4H-SiC (P63mc), Al on Si's site next to P on C's site, 4H polytype, charge 0, on the C site with 4 Si at 1.89 Å and the Si site with 4 C at 1.88 to 1.89 Å by r2SCAN (remark: such values missed their lab check) → initial-state C 1s binding-energy shift from the perfect crystal (mean over 3 atoms 2.4 Å from the defect's centre) -0.68 eV, initial-state Si 2p binding-energy shift from the perfect crystal (mean over 3 atoms 2.7 Å from the defect's centre) 0.00 eV, initial-state Si 2p binding-energy shift from the perfect crystal (mean over 4 atoms 3.2 Å from the defect's centre) -0.11 eV, initial-state Si 2p binding-energy shift from the perfect crystal (mean over 3 atoms 3.7 Å from the defect's centre) -0.14 eV, initial-state C 1s binding-energy shift from the perfect crystal (one atom 3.9 Å from the defect's centre) 0.14 eV, initial-state Si 2p binding-energy shift from the perfect crystal (one atom 4.3 Å from the defect's centre) 0.26 eV